DFT results

monoclinic InCdCo4Ge4 (C2/m) | HISS | DOS near EF (about ±0.4 eV): 0.375 states/eV per atom
orthorhombic Ga3AlRh4Y2 (Amm2) | rSCAN | DOS near EF (about ±0.4 eV): 0.455 states/eV per atom
trigonal Hg3Cd3S2Se4 (P-3m1) | GGA-PBEsol | DOS near EF (about ±0.4 eV): 0.349 states/eV per atom
trigonal MoSi5Ge6 (P3m1) | GFN1-xTB (tight binding) | DOS near EF (about ±0.4 eV): 0.582 states/eV per atom | G_VRH: 26.06 GPa | Hill-averaged Young's modulus: 70.12 GPa | single-crystal elastic constant C11: 110.9 GPa | single-crystal elastic constant C12: 46.64 GPa | single-crystal elastic constant C13: 58.40 GPa
tetragonal Ga4Ni3CoGe4 (I-42m), -1.2% strain applied along the [110] axis | TASK | DOS near EF (about ±0.4 eV): 0.432 states/eV per atom
trigonal GeSi5C5Sn (P3m1), pressurized to 5 GPa | MS2 | DOS near EF (about ±0.4 eV): 0.104 states/eV per atom
WTiMo2Te8 (Pmm2) | mBEEF (remark: doubtful: the cell's symmetry or starting geometry may have kept it from a lower structure) | DOS near EF (about ±0.4 eV): 0.464 states/eV per atom
monoclinic CoFe2 (C2/m) | GGA-PBEsol | DOS near EF (about ±0.4 eV): 0.697 states/eV per atom | spin polarization P close to the Fermi level: -27.64 % | maximum local spin moment: 2.608 μ_B
tetragonal Ga3Y6In2Si (I4mm) | TM | DOS near EF (about ±0.4 eV): 0.641 states/eV per atom
triclinic SnTiNb2S8 (P-1), -1.5% strain applied along the [001] axis | HSE06+D3(BJ) | DOS near EF (about ±0.4 eV): 0.342 states/eV per atom | energy difference ΔE with respect to the unstrained lattice: 1.659 meV per atom | stress along the uniaxial loading direction (positive for tension): -1.872 GPa
Ti2S3 (Immm) | GGA-PBEsol | DOS near EF (about ±0.4 eV): 0.544 states/eV per atom | maximum phonon frequency at Γ (simulation cell): 397.9 cm⁻¹
Ta2AlGaB2 (Pm) | SG4 | DOS near EF (about ±0.4 eV): 0.361 states/eV per atom | formation energy referenced to the Cmcm phases of TaAlB and TaGaB: -5.085 meV per atom
monoclinic SnTiZr2S6Se2 (Cm) | BEEF-vdW | DOS near EF (about ±0.4 eV): 0.139 states/eV per atom
Sc4LiMg (P-1) | LDA (remark: doubtful: the cells may differ in a second way, such as a distortion that only some of them made, so their differences needn't come from the stated change) | DOS near EF (about ±0.4 eV): 1.298 states/eV per atom
tetragonal Nb2Ti (I4/mmm) | vdW-DF3-opt2 | DOS near EF (about ±0.4 eV): 1.582 states/eV per atom
monoclinic Ag4SiGeO6 (Cm) | GGA-PBEsol | DOS near EF (about ±0.4 eV): 0.270 states/eV per atom